According to rev-vdW-DF2, a sheet of ordered W₀.₅Mo₀.₅O₃ in Pm (2 layers) (remark: doubtful) has an EA of 8.4 eV.
According to r²SCAN, a neutral Nb vacancy (site 2 of 5) in Nb14WMn in P4/mmm (32-atom cell) has an average outward displacement of the defect's nearest neighbors of -0.108 Å and a maximum host-atom displacement of 0.113 Å.
At the HSEsol level, a WMo₂Ge₆(010) slab in Immm (16.4 Å film) (remark: doubtful: it includes the strain energy of another functional's geometry) shows a surface energy σ of 2.0 J m⁻².
According to SevenNet-0 (machine-learned potential), Ti₂TaSb in P4/mmm has a single-crystal elastic constant C44 of 25.92 GPa, a Poisson's ratio ν_H in the Hill approximation of 0.400, a longitudinal wave velocity of the polycrystalline aggregate of 4.215 km s⁻¹, a speed of sound (shear waves, polycrystal) of 1.720 km s⁻¹ and a θ_D^el of 219.1 K.
At the HSE level, S substituting for P in La3Rh9P2 in P-3m1 (1 in 4) shows a density of states within about 0.4 eV of the Fermi energy of 0.440 states/eV per atom.
According to r²SCAN, Zr2Ti2Nb2Ni9 in P1 has an average nearest-neighbor distance around Zr (CN = 12) of 2.735 Å.
At the DSH level, a neutral Te monovacancy (VTe) in TeAsI in P2₁/m (24-atom cell) shows a calculated maximum gap around the Fermi energy of 1.382 eV and a calculated energy gap between occupied and unoccupied states of 1.382 eV.
According to MS-PBEl, a SrRh₂Sn₂(101) slab in I4/mmm (12.3 Å film) (remark: doubtful: it includes the strain energy of another functional's geometry) has a surface energy σ of 1.2 J m⁻².
According to MS-PBEl, a Ti₃Cr₂N₅(001) slab in Immm (21.9 Å film) has a density of states within about 0.2 eV of the Fermi energy of 0.322 states/eV per atom, a degree of spin polarisation around E_F of -29.24 % and a maximum local spin moment of 2.483 μ_B.
According to r²SCAN, a Pt₅Ag(110) slab in P4/mmm (5.9 Å film) has an average nearest-neighbor distance of 2.728 Å, a vertical distance between the film's topmost and bottommost nuclei of 4.157 Å and a minimum atomic pair distance r_min of 2.673 Å.
According to GGA-PBEsol, the (10-10) surface of ThNiAl in P-62m (6.0 Å film) has a surface energy σ of 1.7 J m⁻².
At the PBEsol+SOC level, a Co₃Ag₂Al(100) slab in C2/m (4.1 Å film) shows a magnetization M of 0.8 μ_B/atom.
According to GGA-PBEsol, ordered Hf₀.₅Zr₀.₅Se₂ in Pc has a hole effective mass (harmonic mean over directions) of 0.261 mₑ and a mixing enthalpy with respect to Pca21 ZrSe₂ and Pca21 HfSe₂ of 0.093 meV atom⁻¹.
At the HSE level, a Rb₂UO₄(100) slab in I4/mmm (8.7 Å film) shows an ionization potential (IP) of 4.5 eV.
At the PET-MAD-S 1.6 (machine-learned potential) level, Ca₃YZr₂N₆ in C2/m shows a bulk modulus B of 144 GPa.
At the HSE level, a neutral Lu monovacancy (VLu) in LuAlO₃ in Imma (40-atom cell, from the pure elements) (remark: doubtful: it includes the strain energy of another functional's geometry) shows a formation energy E_f of 14.0 eV.
At the HSE level, substitutional Si on the C site (Si_{C}) in V₄Au₂CN in P3̄m1 (1 in 4) shows a substitution energy of 4.2 eV.
At the GGA-PBEsol level, substitutional Se on the O site (SeO) (site 3 of 4) in ordered Sn₀.₂₅Ge₀.₇₅O₂ in P2/m (1 in 32) shows a calculated maximum gap around the Fermi energy of 0.491 eV and a calculated energy gap between occupied and unoccupied states of 0.491 eV.
According to DFT-LDA, substitutional I on the Te site (ITe) in NaCl-type InTe (1 in 16) has a density of states within about 0.4 eV of the Fermi energy of 0.478 states/eV per atom.
According to SOGGA, Ag12In6Sn in R-3 has a density of states within about 0.4 eV of the Fermi energy of 0.328 states/eV per atom.
At the HSE level, a ScZrPSe(112̄0) slab in R3m (5.5 Å film) (remark: doubtful: it includes the strain energy of another functional's geometry) shows a surface energy σ of 1.3 J m⁻².
At the EAM (force field) level, FeNiCu2 in P4mm shows an average volume per atom of 12 Å3/atom.
According to TM, V₈CdIr₇ in Fmmm (close pair) (remark: doubtful: it includes the strain energy of another functional's geometry) has an E(pair) − E(isolated defects) of -0.046 eV.
At the BLYP level, Tl₂AlGaSe₄ in I4̄2m shows an electron band mass of 0.34 mₑ.